First-principles data

Within r²SCAN, In2Sn5Ir4Te6 (P1) is found to have a bulk modulus of 86 GPa.